Computed values

[DFT-r2SCAN] amorphous mixed oxide of indium, gallium and zinc in the atomic proportions 1:4:1, Ga atom (bonded to 5 O; 3.41 Å from the defect) at interstitial H (charge +1; as a hydroxyl; nearest metals Zn at 2.4 Å, Ga at 2.6 Å, In at 2.7 Å, Ga at 2.9 Å and Ga at 3.3 Å) (remark: such values missed their lab check; a learned potential made the glass): ⁷¹Ga quadrupole coupling C_Q (eQV_zz/h) = 13.6 MHz, quadrupole asymmetry parameter η = 0.29
[HSE06 on r²SCAN geometries] amorphous In-Ga-Zn oxide (In:Ga:Zn = 2:3:1), Ga atom (bonded to 4 O; 2.06 Å from the defect) at an O vacancy (charge 0; the missing O was bonded to 1 In and 2 Ga; nearest metals In at 1.6 Å, Ga at 1.8 Å, Ga at 2.1 Å, In at 2.9 Å and In at 3.6 Å) (remark: such values missed their lab check; a learned potential made the glass): ⁷¹Ga quadrupole coupling C_Q (eQV_zz/h) = -23.1 MHz
[HSE06 on r²SCAN geometries] amorphous In-Ga-Zn oxide (In:Ga:Zn = 1:3:6), Ga atom (with a share of the trapped electrons; neighbours O at 1.87, 1.87 and 1.94 Å; nearest metal Zn at 2.53 Å; 1.7 Å from the defect) at an O vacancy holding one H (charge -1; as H on metal; the missing O was bonded to 1 Ga and 3 Zn; nearest metals Zn at 1.5 Å, Ga at 1.7 Å, Zn at 2.0 Å, Zn at 2.3 Å and Ga at 3.5 Å) (remark: such values missed their lab check; a learned potential made the glass; metals trap two of the electrons, and in HSE06 such forms are almost never as stable as charge +1): ⁷¹Ga quadrupole coupling C_Q (eQV_zz/h) = 15.7 MHz, quadrupole asymmetry parameter η = 0.39
[DFT-r2SCAN] amorphous gallium zinc oxide with an atomic Ga:Zn ratio of 2:1, Ga atom (bonded to 4 O at 1.80 to 1.87 Å), defect-free, quenched sample 5 (remark: such values missed their lab check; a learned potential made the glass): ⁷¹Ga quadrupole coupling C_Q (eQV_zz/h) = -14.2 MHz, quadrupole asymmetry parameter η = 0.62